Compound & Space group & Method & Atomic volume [Å3/atom] \\
\hline
AgOSY & R-3m, #166 & DFT-r2SCAN & 17 \\